First-principles data

1. NiCu2Al6 intermetallic in #71: r2SCAN meta-GGA position of the reflectivity dip 560 nm, reflectivity at the bottom of the spectral dip 24 %